{"formula": "AlB2N3", "sg": "Amm2", "xc": "rev-vdW-DF2", "average volume per atom [Å^3/atom]": 10}
{"formula": "In2S3Sb2Te3", "sg": "Cm", "xc": "PET-OMat-S+D3(BJ) (machine-learned potential)", "average volume per atom [Å^3/atom]": 27}
{"formula": "fluorite-type lutetium dihydride", "xc": "GGA-PBE", "density of states within about 0.2 eV of the Fermi energy [states/eV per atom]": 0.191, "Fermi velocity averaged over the Fermi surface [10⁵ m/s]": 7.234}
{"formula": "S2Te2TiW", "sg": "P-6m2", "case": "neutral sulfur on the tungsten site (SW), 24-atom cell", "xc": "PBE+D3(BJ)", "density of states within about 0.4 eV of the Fermi energy [states/eV per atom]": 0.541, "spin polarization near the Fermi level [%]": 15.63, "M_tot per cell [μB]": 1.447, "largest on-site spin moment [μB]": 0.305}
{"formula": "AuITe (001)", "sg": "P21/c", "case": "7.1 Å film", "xc": "r²SCAN", "theoretical Eg^dir [eV]": 1.625, "experiment": "bulk AuITe (P21/c): optical gap 0.9 eV (approximate value, spectral reflectance)"}
{"formula": "indium disilicate", "sg": "C2/m", "xc": "mBJ", "theoretical widest gap in the density of states around EF [eV]": 5.411, "theoretical electronic gap between occupied and empty levels [eV]": 5.411}
{"formula": "O7Sc2SiTi (010)", "sg": "Cm", "case": "13.0 Å film", "xc": "rigid-ion Morse (force field)", "surface energy [J/m^2]": 1.5}
{"formula": "CeOS", "sg": "P3m1", "xc": "PBE+D3(BJ)", "lattice constant a [Å]": 3.874, "lattice parameter c [Å]": 13.42, "density [g/cm3]": 5.372, "avg. NN distance rNN [Å]": 2.458, "average layer spacing d_avg [Å]": 13.42}
{"formula": "Co8Si2VGe", "sg": "Pm", "xc": "GGA-PBEsol", "density [g/cm3]": 8.524, "avg. NN distance rNN [Å]": 2.318, "lattice constant a [Å]": 4.841, "unit-cell parameter b [Å]": 3.689, "lattice parameter c [Å]": 7.107, "angle between the a and c axes of the conventional cell [deg]": 91.67}
{"formula": "AuCuSn2 (010)", "sg": "Pnnm", "case": "10.9 Å film", "xc": "PBE+D3", "workfunction [eV]": 4.3}
{"formula": "MgO2Zn (11-20)", "sg": "R3m", "case": "8.1 Å film", "xc": "PET-OMat-S (machine-learned potential)", "surface energy [J/m^2]": 1.1}
{"formula": "GeSiTi (001)", "sg": "C2/c", "case": "6.5 Å film", "xc": "PET-MAD-S 1.6 (machine-learned potential)", "surface energy [J/m^2]": 1.7}
{"formula": "Co3ZnSi5", "sg": "P3m1", "case": "neutral Si-on-Zn antisite, 36-atom cell, from the pure elements", "xc": "AM05", "remark": "doubtful: it includes the strain energy of another functional's geometry", "defect formation energy [eV]": -1.2}
{"formula": "GeO4Si", "sg": "P21", "xc": "LDA", "theoretical energy band gap [eV]": 4.0}
{"formula": "Ge2S3SeSn2", "case": "2D sheet", "xc": "GGA-PBEsol", "remark": "doubtful: it includes the strain energy of another functional's geometry", "mixing enthalpy ΔH_mix with respect to SnGeSe2 and SnGeS2 in the same 2D structure [meV/atom]": 14.51}
{"formula": "Be2CCaS (11-20)", "sg": "P3m1", "case": "6.9 Å film", "xc": "GGA-PBE", "avg. NN distance rNN [Å]": 1.916, "distance between the top and bottom atomic planes of the slab [Å]": 5.731, "shortest interatomic distance [Å]": 1.666}
{"formula": "Co2GeSi (001)", "sg": "P21", "case": "13.7 Å film", "xc": "GGA-PBE", "surface energy [J/m^2]": 1.8}
{"formula": "InLaPd2 (10-10)", "sg": "P63/mmc", "case": "4.0 Å film", "xc": "SevenNet-l3i5 (machine-learned potential)", "surface energy [J/m^2]": 1.1}
{"formula": "KLaTiO4", "sg": "P4/nmm", "xc": "GGA-PBEsol", "formation energy [eV atom⁻¹]": -3.1}
{"formula": "rock-salt cadmium sulfide (110)", "case": "9.5 Å film", "xc": "WC", "remark": "doubtful: it includes the strain energy of another functional's geometry", "surface energy [J/m^2]": 0.7}
{"formula": "AsIn2P (11-20)", "sg": "P3m1", "case": "4.2 Å film", "xc": "optB88-vdW", "electron affinity χ [eV]": 3.6}
{"formula": "Bi2Sb2S3Te2Se", "sg": "Cm", "case": "sheet, 2 layers", "xc": "RPBE+D3", "remark": "doubtful", "harmonic average of the effective mass of holes over crystal directions [m_0]": 0.537}
{"formula": "TiSi", "sg": "Cmmm", "case": "(010) surface, 8.2 Å film", "xc": "GGA-PBEsol", "avg. NN distance rNN [Å]": 2.624, "distance between the top and bottom atomic planes of the slab [Å]": 6.151, "shortest interatomic distance [Å]": 2.623}
{"formula": "HfRu", "sg": "R-3m", "xc": "GGA-PBE", "density of states within about 0.4 eV of the Fermi energy [states/eV per atom]": 0.259}